Computed values

Task: estimate the RPBE + transition-state theory with r2SCAN vibrations result for a vacant Si site on the (110) surface of C11b-phase MoSi<sub>2</sub> with mixed Mo/Si termination (ideal bulk-truncated surface) (remark: the same calculation in r2SCAN missed its lab check on pure metals' adatoms; this ideal face wouldn't be stable in equilibrium).
Answer: log10 of the defect's own diffusion coefficient in cm²/s at 300 °C (across [-110]) -7.3

Task: estimate the PBEsol + transition-state theory with r2SCAN vibrations result for Si vacancy in WSi2 (I4/mmm) (remark: the same calculation in r2SCAN missed its lab check on diffusion in compounds).
Answer: log10 of the defect's own diffusion coefficient in cm²/s at 300 °C (along c) -12.1

Q: What does RPBE + transition-state theory with r2SCAN vibrations give for a single silicon atom adsorbed on the palladium-terminated (11-20) face of Pd<sub>2</sub>Si in the Fe<sub>2</sub>P structure (bulk-truncated surface, most stable termination) (remark: the same calculation in r2SCAN missed its lab check on pure metals' adatoms; the vibrations may not be converged with the k-points; a lower path may exist; no saddle was resolved above the path's highest minimum; the saddle point is unconfirmed; this ideal face wouldn't be stable in equilibrium; the crystal distorts easily, so it may depend on the cell; may be far off, as the crystal is nearly unstable)?
A: The log10 of the defect's own diffusion coefficient in cm²/s at 300 °C (across [001]) is -10.4, the log10 of the surface mass-transport diffusivity δD in cm³/s at 100 °C (across [001], stoichiometric crystal) is -32.3, the log10 of the surface mass-transport diffusivity δD in cm³/s at 300 °C (across [001], stoichiometric crystal) is -26.5 and the log10 of the surface mass-transport diffusivity δD in cm³/s at 400 °C (across [001], stoichiometric crystal) is -25.0.

Q: What does PBEsol + transition-state theory with r2SCAN vibrations give for a vacancy on the Pd sublattice at the Si-terminated (100) surface of MnP-type PdSi (ideal bulk-truncated surface) (remark: the same calculation in r2SCAN missed its lab check on pure metals' adatoms; its lowest form is Si vacancy plus Si on Pd's site; another, rearranged cut of this plane is lower; this ideal face wouldn't be stable in equilibrium)?
A: The log10 of the defect's own diffusion coefficient in cm²/s at 300 °C (across [010]) is -12.3.